First-principles data

crystal & space group & functional & remark & ΔEf [eV atom⁻¹] \\
\hline
Cs₄PdPtH₄ & Cmmm & r2SCAN+SOC & - & -0.3 \\
VHfTaO₆ & P4₂nm & DFT-PBEsol & - & -2.9 \\
CaRh₃SiGe & P-6m2 & DFT-HSE06 & - & -1.0 \\
Mg₂HgZn₃S₆ & P3m1 & SevenNet-l3i5 (machine-learned potential) & - & -0.9 \\
Ta₂NbW₃ & Cmmm & r2SCAN+D3(BJ)-ATM & - & -0.1 \\
GaPS2Se2 & C2 & DFT (LDA) & - & -0.4 \\
Ti₃Mo₃AgCu & R3 & N12 & - & 0.1 \\
TiNi₂Al & P4/mmm & PET-OMat-S (machine-learned potential) & - & -0.5 \\
TiRhCuSn & F-43m & PET-OMat-S (machine-learned potential) & - & -0.4 \\
PtNi3 & R-3m & RPA@PBEsol & doubtful: it includes the strain energy of another functional's geometry & 0.0 \\
NbNi2Ga & P4/mmm & OFR2 & - & -0.3 \\
CdHgSTe & Pmm2 & MS0 & - & -0.3 \\